At the transition-state theory on ωB97M-V//PBE0-D3(BJ) level, the gas-phase reaction GaMe2(OEt) → GaHMe2 + MeCHO (remark: not checked against measurements; the saddle lies below the separated products) shows a log10 k_uni (s⁻¹) in the high-pressure limit at 200 °C of -1.6, a log10 k_uni (s⁻¹) in the high-pressure limit at 300 °C of 1.0 and a log10 k_uni (s⁻¹) in the high-pressure limit at 400 °C of 2.9.

At the transition-state theory on r2SCAN-D4//PBE0-D3(BJ) level, the gas-phase reaction VO(OtBu)3 → VO(OH)(OtBu)2 + Me2C=CH2 (remark: not checked against measurements) shows a log10 k_uni (s⁻¹) in the high-pressure limit at 200 °C of -8.3, a log10 k_uni (s⁻¹) in the high-pressure limit at 300 °C of -4.3 and a log10 k_uni (s⁻¹) in the high-pressure limit at 400 °C of -1.5.